DFT results

MgCd2ZnTe4 (I-4); GGA-PBEsol; formation energy -0.49 eV/atom
ThPTe (#129); LDA; theoretical band gap 0.00 eV
Ni4SiGeO8 (#216); GGA-PBE; density 5.542 g/cm³; mean distance to the nearest neighbour 1.830 Å; lattice constant a 8.220 Å; mean distance from Si to its 4 nearest neighbours 1.678 Å; mean distance from Ge to its 4 nearest neighbours 1.804 Å
Ba2SrCaTi4O12 (I4/mmm); GGA-PBE (remark: doubtful: it includes the strain energy of another functional's geometry); formation energy -3.09 eV/atom
InBAs2 (#156), neutral As vacancy defect (VAs) (3-fold site), 36-site supercell, all Δμ = 0 relative to the elemental phases; PBE+D3 (remark: doubtful: it includes the strain energy of another functional's geometry); formation energy -1.06 eV
Na2PbO2 (sodium lead oxide) (#19); GGA-PBEsol; volume 16.7 Å³/atom
Al2AsSb (#156), (11-20)-oriented surface, 8.4 Å slab; HSE06@PBE; theoretical band gap 1.86 eV
ZnP2 (zinc phosphide), (001)-oriented slab, about 14 Å thick, with antimony in place of the outermost phosphorus; PBE0@PBE; ionization energy 5.20 eV